When neutral aluminum on the tantalum site in hexagonal AlTaMg2B8 (P6/mmm) (48 atoms per supercell, pure elements as reference) is calculated with revTPSS (remark: doubtful: it includes the strain energy of another functional's geometry), the defect formation energy is 2.32 eV.

When the neutral phosphorus vacancy (site 6 of 8) in monoclinic Al5Ga2InP8 (Pm) (32 atoms per supercell, pure elements as reference) is calculated with r2SCAN+rVV10, the defect formation energy is 4.65 eV.

We ran TM on neutral aluminum on the palladium site in hexagonal Al9Pd2Ba (P6/mmm) (24 atoms per supercell, pure elements as reference) (remark: doubtful: it includes the strain energy of another functional's geometry) and found that its defect formation energy is 3.10 eV.

When neutral fluorine in an interstitial position in trigonal In2Sc3YN6 (P3m1) (48 atoms per supercell, pure elements as reference) is calculated with LDA (remark: doubtful: it includes the strain energy of another functional's geometry), the defect formation energy is -1.11 eV.

We ran LDA on the neutral palladium vacancy in monoclinic Ga3Pd2Y2 (C2/m) (28 atoms per supercell, pure elements as reference) (remark: doubtful: it includes the strain energy of another functional's geometry) and found that its defect formation energy is 2.33 eV.

We ran PBEsol on the neutral nickel vacancy in tetragonal ZnNi2Mn (P4/mmm) (32 atoms per supercell, pure elements as reference) (remark: doubtful: it relaxed to a cell whose proportions differ from the given one's by over 8%) and found that its defect formation energy is 1.57 eV.

When neutral magnesium on the silicon site in hexagonal CuY3Mg3Si2 (P-62m) (27 atoms per supercell, pure elements as reference) is calculated with r2SCAN+SOC (remark: doubtful: it includes the strain energy of another functional's geometry), the defect formation energy is 2.65 eV.

When neutral tin on the selenium site (site 4 of 4) in orthorhombic Sn2Pb5Se7 (Immm) (28 atoms per supercell, pure elements as reference) is calculated with MACE-MPA-0 (machine-learned potential), the defect formation energy is 2.20 eV.

We ran LDA on the neutral niobium vacancy (site 3 of 3) in trigonal VNb3N4 (P3m1) (32 atoms per supercell, pure elements as reference) (remark: doubtful: it includes the strain energy of another functional's geometry) and found that its defect formation energy is 3.84 eV.

When neutral tantalum on the zirconium site in cubic Ta2Zr (Fd-3m) (24-atom supercell, Zr-rich conditions) is calculated with HSE06 (remark: doubtful: it includes the strain energy of another functional's geometry), the defect formation energy is -0.29 eV.

We ran PBEsol on neutral zinc on the gold site in tetragonal ZnAuZr2 (P4/mmm) (32 atoms per supercell, pure elements as reference) and found that its defect formation energy is 0.50 eV.

When a neutral La vacancy (next to 2 In and 10 La) in La7In (Fm-3m) (32-atom cell, La-rich) is calculated with HSE06 (remark: doubtful: it includes the strain energy of another functional's geometry), the defect formation energy is 1.36 eV.

When a neutral O vacancy (3-fold site) in NaBiHf2O6 (C2/m) (30-atom cell, from the pure elements) is calculated with optPBE-vdW (remark: doubtful: it includes the strain energy of another functional's geometry), the defect formation energy is 4.56 eV.

We ran PBEsol on the neutral nitrogen vacancy in tetragonal Al2InNP2 (I-4m2) (30 atoms per supercell, pure elements as reference) and found that its defect formation energy is 2.97 eV.

We ran PET-OMat-S (machine-learned potential) on neutral nickel on the scandium site (13-fold site) in hexagonal Ga2NiSc6 (P-62m) (27 atoms per supercell, pure elements as reference) and found that its defect formation energy is 0.47 eV.

When neutral aluminum on the silicon site in tetragonal AlAgSiTe4 (I-4) (35 atoms per supercell, pure elements as reference) is calculated with r2SCAN+D3(BJ)-ATM, the defect formation energy is -0.45 eV.

We ran SevenNet-0 (machine-learned potential) on the neutral scandium vacancy in orthorhombic Al3Sc2N5 (Imm2) (50 atoms per supercell, pure elements as reference) and found that its defect formation energy is 8.26 eV.

When neutral chlorine on the bromine site (site 2 of 2) in tetragonal IrCs2ClBr5 (I4mm) (36 atoms per supercell, pure elements as reference) is calculated with LDA (remark: doubtful: it includes the strain energy of another functional's geometry), the defect formation energy is -0.09 eV.

We ran MACE-MPA-0 (machine-learned potential) on neutral titanium on the hafnium site (site 3 of 5) in triclinic Ti3Hf5C8 (P1) (48 atoms per supercell, pure elements as reference) and found that its defect formation energy is 0.46 eV.

We ran PET-MAD-S 1.6 (machine-learned potential) on neutral silicon on the tin site in orthorhombic Si4Ge3Sn (Amm2) (32 atoms per supercell, pure elements as reference) and found that its defect formation energy is -0.58 eV.

When the neutral tungsten vacancy in rhombohedral Ru3WGe4 (R3) (32 atoms per supercell, pure elements as reference) is calculated with PBEsol, the defect formation energy is -0.32 eV.

When the neutral cadmium vacancy (next to 3 S and 1 Te) in trigonal Cd3Mg3S4Te2 (P3m1) (48 atoms per supercell, pure elements as reference) is calculated with PBEsol+D3(BJ) (remark: doubtful: it includes the strain energy of another functional's geometry), the defect formation energy is 2.78 eV.

We ran r2SCAN+SOC on neutral hafnium on the palladium site in orthorhombic PdHfSi (Pnma) (24 atoms per supercell, pure elements as reference) and found that its defect formation energy is 1.95 eV.

We ran optB86b-vdW on a neutral As interstitial in Ga3Al2As3Sb2 (Imm2) (30-atom cell, from the pure elements) (remark: doubtful: it includes the strain energy of another functional's geometry) and found that its defect formation energy is 2.70 eV.

We ran LDA on a neutral Zr interstitial in Zr5Ge2Sb (Fmmm) (32-atom cell, from the pure elements) (remark: doubtful: it includes the strain energy of another functional's geometry) and found that its defect formation energy is 2.96 eV.

When neutral tungsten on the tellurium site (site 2 of 2) in trigonal W3NbSe6Te2 (P3m1) (36 atoms per supercell, pure elements as reference) is calculated with r2SCAN (remark: doubtful: it includes the strain energy of another functional's geometry), the defect formation energy is 4.00 eV.

We ran PBEsol on the neutral lanthanum vacancy (site 1 of 4) in monoclinic Y2La4O9 (Cm) (30 atoms per supercell, pure elements as reference) and found that its defect formation energy is 12.72 eV.

When a neutral In-on-Rh antisite in MgRh2In (P4/mmm) (32-atom cell, from the pure elements) is calculated with PBEsol, the defect formation energy is 1.16 eV.

When neutral gallium on the phosphorus site (site 2 of 2) in triclinic Ga7InP2As6 (P1) (32 atoms per supercell, pure elements as reference) is calculated with r2SCAN (remark: doubtful), the defect formation energy is 2.21 eV.

When neutral hydrogen in an interstitial position in tetragonal Zn3La5 (P4/mmm) (32-atom supercell, Zn-rich conditions) is calculated with HSE06 (remark: doubtful: it includes the strain energy of another functional's geometry), the defect formation energy is -0.99 eV.

When a neutral P-on-Ge antisite in tetragonal GeP (I4mm) (32-atom cell, P-rich) is calculated with PBEsol, the defect formation energy is 0.14 eV.

We ran HSE06 on the neutral niobium vacancy in cubic Nb4Ba3O12 (Im-3m) (38 atoms per supercell, pure elements as reference) (remark: doubtful: it includes the strain energy of another functional's geometry) and found that its defect formation energy is 7.32 eV.